DFT-r2SCAN gives an In atom (neighbours O at 2.16, 2.17, 2.18, 2.20, 2.22 and 2.28 Å; nearest metal Ga at 3.24 Å; 5.4 Å from the defect) at an O vacancy holding one H (charge 0; as H on metal; the missing O was bonded to 2 In and 2 Ga; nearest metals Ga at 2.0 Å, Ga at 2.0 Å, In at 2.5 Å, In at 2.5 Å and In at 3.5 Å) in amorphous mixed oxide of indium, gallium and zinc in the atomic proportions 2:3:1 (remark: not checked against measurements; a learned potential made the glass; this method's Ga and In couplings were 30 to 70% too small in two measured radicals; the isotropic part lacks core polarization; this form is never the stable one in HSE06) an isotropic ¹¹⁵In hyperfine coupling of 107 MHz, a principal ¹¹⁵In hyperfine value (smallest in size) of 104 MHz, a principal ¹¹⁵In hyperfine value (middle in size) of 104 MHz and a principal ¹¹⁵In hyperfine value (largest in size) of 113 MHz.